Task: estimate the PET-OMat-S (machine-learned potential) result for trigonal Nb5MoCN5 (P3m1, No. 156).
Answer: isotropic shear modulus μ (Hill approximation) 187.1 GPa, polycrystalline Young's modulus (Hill) 467.0 GPa, C11 538.3 GPa, C12 176.7 GPa, C13 169.4 GPa and C33 692.0 GPa

Task: estimate the SevenNet-0 (machine-learned potential) result for orthorhombic Zr2TiGeO8 (Pmmm, No. 47).
Answer: volume per atom 11.9 Å³/atom